Simulation summary

- (OH + H)/Si(100)-(2×1) with one pair on every dimer and all pairs oriented alike along the row, band of the bend of OH bonded to Hf and Si (one mode per cell) at the reacting site after the step O-H* + HfCl4 → O-HfCl3* + HCl, 1.2 nm² surface cell: GGA-PBEsol (remark: not checked against measurements; the product may have lower forms; rough, from few k-points) in-plane infrared intensity I_x + I_y per cell 190 km/mol